Computed values

At the rev-vdW-DF2 level, the elementary step *SiBrI2 → *SiBrI + *I on tetragonal-phase MoSi2(110) with mixed Mo/Si termination (remark: further bonds break past the saddle) shows a dTS(Si-I), breaking bond of 3.73 Å, an abs(ν_imag) at the TS, rigid slab of 24 cm^-1, a Bader charge on the adsorbate in the transition state (net) of -0.55 e and a ZPE correction to the forward barrier of 0.00 eV.